At the RPBE-D3//r²SCAN+rVV10 level, MeOH adsorbed on GaN(0001), with three F for every four top Ga atoms (molecular adsorption, coverage 0.95 nm⁻²) (remark: not checked against measurements; the slab has an unscreened polarization field; a bond of the surface opens) shows an adsorption energy (negative if bound) of -1.69 eV.
At the r²SCAN (VASP) level, C-site Ga at the (111) ISF in C (space group Fd-3m) (q = 0, incl. its charge carrier as under heavy doping, this site minus the bulk site) (remark: not checked against measurements) shows a site energy at 0.3 Å from the fault center (hexagonal stacking) of -0.673 eV, a site energy at 1.8 Å from the fault center (hexagonal stacking) of -0.316 eV, a site energy at 2.3 Å from the fault center (cubic stacking) of -0.313 eV, a site energy at 3.9 Å from the fault center (cubic stacking) of 0.067 eV and a site energy at 10.1 Å from the fault center (cubic stacking) of 0.000 eV.
According to PBEsol on r²SCAN geometries, Ag-for-Ru substitution in amorphous Ru46W28N26 (unweighted average over sites) (remark: not checked against measurements; a learned potential made the glass; only 2 sites gave a value) has a substitutional formation energy referenced to bulk Ag and bulk Ru of 1.07 eV.
At the optB88-vdW//rev-vdW-DF2 level, AlHBr2 on Al-terminated D0₂₃-ZrAl3(110) (remark: the same calculation in rev-vdW-DF2 missed its lab check) shows an adsorption energy E_ads (negative = bound) of -2.28 eV and a formation energy, ΔE_form, using solid Al, HBr gas and H2 gas as references of -4.16 eV.
At the GGA-PBEsol level, the solute Sb on the (100) surface of Cu (space group Fm-3m) (unreconstructed, with the step along [011], on the vicinal (9 -1 1) surface with terraces 11.4 Å wide, one Sb per 7.6 Å of step, relative to Sb in place of a top-layer Cu atom in the terrace's middle) (remark: not checked against measurements) shows a substitutional site energy at a step-edge Cu position of -0.21 eV, an E_site (solute replacing top-layer Cu at the step foot) of 0.57 eV, a site energy as a step-attached adatom (extra Cu atom referenced to the bulk) of 0.01 eV and a site energy as a terrace adatom (extra Cu atom referenced to the bulk) of 0.32 eV.
At the binary-encounter-Bethe (BEB) theory on G0W0 levels//ωB97X-D3(BJ) level, gaseous SnMe2(NH2)2 (name: diamidodimethyltin) (remark: this method missed its lab check) shows a total electron-impact ionization cross section at the peak of 16.4 Å².
According to RPBE//rev-vdW-DF2, Hf(NH3)I3(ads) → HfI3(ads) + NH3(ads) on mixed-terminated (Hf/N) HfN(100) (remark: this method puts whole depositions too far uphill) has a reaction energy at infinite separation of the adsorbed species of 0.07 eV.
At the r²SCAN ΔSCF level, an O atom (of a hydroxyl; neighbours In at 2.11 Å (which has 6 O), Zn at 2.13 Å (5 O); H at 1.008 Å; 1.01 Å from the defect) at interstitial H (charge +1; as a hydroxyl; nearest metals In at 2.5 Å, In at 2.6 Å, Zn at 2.6 Å, In at 2.7 Å and Zn at 2.7 Å) in a-In–Ga–Zn–O with cation ratio In:Ga:Zn = 5:1:3 (remark: a learned potential made the glass; without the cell's charged background, about 0.2 eV higher per unit of positive charge) shows an O 1s core-level binding energy shift relative to the O average in the defect-free film of 1.12 eV.
At the r²SCAN+rVV10 level, the etch step H(g) → H (on the site's neighbour Ge), with the surface's Ge-Ge parted (the first reaction of H• near the Ge-Ge back bond of (*Ge)2GeH2; once the site has reacted with 1 H2) on germanium (100) surface in the 2×1 reconstruction with one hydrogen atom at each end of every dimer (supercell cross-section 1.28 nm²) (remark: not checked against measurements) shows an energy of the product state with respect to the non-interacting reactants of -0.89 eV.
At the TASK on r²SCAN+rVV10 geometries level, a shorted capacitor of wurtzite Al0.67Sc0.33N (0001) between Ti-ended TiN(111) electrodes (8 cation planes thick, ordered alloy with zigzag chains of the rarer cation, rock-salt TiN strained to fit the film, abrupt single-domain model, with Nb in place of the metal of the electrode's first plane at its top interface, polarized away from the top interface) (remark: the same calculation in HSE06 missed its lab check; the electrode is strained by up to 5.6%) shows an electron barrier Φe at the interface with negative bound polarization charge of 1.01 eV, an EC − EF at the interface that the polarisation points towards of 2.11 eV, a hole Schottky barrier height with polarization pointing away from the interface of 3.02 eV and a Φp (P pointing toward the interface) of 1.92 eV.
At the r²SCAN+rVV10 level, the reaction In-O + NH3 → In-NH2 + H-O of one molecule with one In-O bond in In2O3 (amorphous) (molecule-free reference at a typical 2.24 Å bond, attacked In 6-fold coordinated by O, leaving O bound to 4 In at 99°, 100° and 103° to the bond) (remark: a learned potential made the glass) shows a Bader atomic charge Q of the attacked indium centre of 1.92 e and a partial charge (Bader) on the leaving O of -1.27 e.
At the r²SCAN-D4//ωB97X-D3(BJ) level, the product complex of the gas-phase ligand exchange Sn(N(CH3)2)4 + Zn(C2H5)2 → Sn(N(CH3)2)3(C2H5) + Zn(N(CH3)2)(C2H5) (S = 0) (remark: not checked against measurements) shows an enthalpy at 298 K with respect to the infinitely separated reactants of -111.6 kJ/mol.
At the HSE06 ΔSCF on r²SCAN geometries level, Cu on the Ga site next to Li in an interstitial position (Cu_Ga–Li_i) in zincblende GaAs (charge -1, atom: As with 1 Cu at 2.42 Å, 3 Ga at 2.43 to 2.46 Å and 1 Li at 2.69 Å, 2.4 Å from the defect) (remark: such values missed their lab check; one k-point can split like atoms by about 0.3 eV) shows an As 3d XPS chemical shift relative to the defect-free host of -0.57 eV.
At the PBEsol ΔSCF on r²SCAN geometries level, a Ti atom (bonded to 1 N at 2.01 Å, 1 O at 2.01 Å, 1 C at 2.08 Å and 2 Al at 2.89 to 3.11 Å; bonded to the added N; in the electrode's outer plane) at interstitial N (0.3 Å outside the electrode's outer plane) in a stack of amorphous HfO2 between Ti3AlC(001) electrodes (remark: atoms' shifts narrowly missed their lab check; one small model of the interface; the stack's own moments are left out) shows a Ti 2p BE shift vs. the same atom without the defect of 0.22 eV, a contribution of initial-state effects to the titanium 2p XPS shift compared with the same atom without the defect of 0.10 eV and a contribution of final-state screening to the titanium 2p XPS shift compared with the same atom without the defect of 0.12 eV.
According to r²SCAN ΔSCF on HSE06 geometries, an O atom (bonded to 3 Al at 1.73 to 1.82 Å; 3.3 Å from the defect's centre; 4.1 Å into the amorphous Al2O3 from the interface) at an O vacancy with 2 N in place of 2 O beside it (charge +5; spin moment 1 μB; 0.9 Å into the amorphous Al2O3 from the interface) in a stack of amorphous Al2O3 on amorphous InGaZn4O7 (remark: atoms' shifts narrowly missed their lab check; one small model of the interface; the mean of any spin-split line; includes a wider rearrangement of the stack; atoms move off their sites) has an O 1s BE shift (reference: mean peak position inside the amorphous Al2O3, defect absent) of 1.61 eV.
At the HSE level, C on Si's site next to N on C's site in 4H-SiC (space group P63mc) (in its lowest form at each charge) (remark: not checked against measurements) shows a (+1/0) donor level above the valence band of 1.75 eV, a linear pressure coefficient of ε(+1/0) − E_VBM of 7 meV/GPa and a ∂(E_CBM − ε(+1/0))/∂P of -5 meV/GPa.
According to ωB97X-D3(BJ), the gas-phase oxidative-addition TS for CuCl + GeH4 → CuH(GeH3)Cl (on the triplet surface) has an absolute value of the imaginary frequency of 1030 1/cm, an overall charge on the first reactant's atoms by Hirshfeld (stockholder) partitioning of 0.08 e and a net spin population (α − β) on the first reactant moiety of 1.26.
At the HSE06 ΔSCF on r²SCAN+rVV10 geometries level, a surface Zn atom (bonded to 3 O, and to Zn of the adsorbate; 1.4 Å below the adsorbate-free surface's top heavy atom) beside intact adsorbed ZnEt2 on hydroxylated wurtzite ZnO(0001) (5.6 bridging OH/nm²) (surface coverage 0.92 nm⁻²) (remark: its lab check passed, but had no case like this; the slab has an unscreened polarization field; the slab's own field lowers the top's lines by roughly 0.2 eV against the substrate's; at best metastable, as a reacted form is lower; a bond of the surface opens) shows a zinc 2p3/2 core-electron binding energy shift (ΔCEBE) from the same level in the substrate of 0.62 eV.
According to r²SCAN+rVV10 + transition-state theory with a kT/h prefactor, a regular C-O bond near the SiO2/4H-SiC(1-100) interface (0.4 Å into the amorphous SiO2 from interface 1, total charge 0, reaction: C-O + H2O → C-OH + H-O) (remark: one path at one site in one model; may include a change elsewhere in the stack; the products have a lower arrangement; not checked against measurements) has a log10 kr (s⁻¹, ZPE-corrected, T = 125 °C) of -3.2 and a log10 kr (s⁻¹, ZPE-corrected, T = 400 °C) of 3.6.
According to ωB97M-V/SMD//B3LYP-D4, the third transition state in the aqueous cleavage of the Si-Si bond of SiH(OSiH3)(SiH3)-SiH3 (a cluster model of silicon's native oxide) by NH2O⁻ (3 further explicit waters, etchant at 1 mol/L, associative path; at this point: H transfer) has an IAO partial charge of the central Si of 1.22 e and a leaving-silicon IAO charge of 0.04 e.
According to r²SCAN, a Ga atom (bonded to 4 O; to 5 O without the defect; 3.87 Å from the defect) at an O vacancy holding one H (charge -1; as H on metal; the missing O was bonded to 3 Ga; nearest metals Ga at 1.9 Å, Ga at 2.0 Å, Ga at 2.5 Å, Ga at 2.9 Å and Zn at 3.0 Å) in gallium zinc oxide (amorphous, 5 Ga per 1 Zn) (remark: not checked against measurements; a learned potential made the glass; metals trap two of the electrons; includes a lasting rearrangement of the glass; without the cell's charged background, about 0.2 eV higher per unit of positive charge; with the core hole its sign may differ) has an initial-state Ga 1s core-level binding energy shift relative to the Ga average in the defect-free film of -0.48 eV and a change in the atom's initial-state Ga 1s binding energy on introducing the defect of -0.42 eV.
At the HSE level, F on the O site next to F on the O site (F_O–F_O) in hafnon (HfSiO4) (charge +1, spin 1/2, about C2 symmetry, nucleus: F with 1 Si at 1.79 Å and 2 Hf at 2.22 to 2.35 Å, part of the defect, 1.79 Å from the atom with the most spin, mean of 2 alike) (remark: this charge is never the stable one) shows a Voronoi spin population of the atom of 0.110 electrons, an atomic s spin population ρs (PAW sphere) of 0.009 electrons and a Np↑ − Np↓ in the atom's PAW sphere of 0.060 electrons.
According to HISS, N on the O site next to a vacant O site (N_O–Va_O) in monoclinic HfO2 (space group P2_1/c) (first O site 3-coordinate by Hf, mean 2.08 Å, second O site 3-coordinate by Hf, mean 2.08 Å, spin-only moments 1 μB (charge +2) and 0 μB (charge +1), charge +1 in a higher-lying local minimum) (remark: one charge is never the lowest (negative U); such barriers missed their lab check, and real ones can be far lower) has a classical electron-capture energy barrier from the crossing of the configuration-coordinate curves, initial charge +2 of 1.60 eV and an Eb (Marcus), electron capture, q = +2 of 1.44 eV.
At the DLPNO-CCSD(T)/CBS//B3LYP-D4 plus ωB97M-V/SMD solvation level, the aqueous cleavage of the Si-O bond of Si(OH)3-OH by H3PO4 (no further explicit waters, etchant at 1 mol/L, associative path) (remark: this method missed its lab check) shows a largest free energy barrier at 25 °C measured from the reactants or any preceding minimum of 65.1 kJ/mol and a log10(k_Eyring/s⁻¹) per bond at 25 °C with 1 mol/L etchant of 1.4.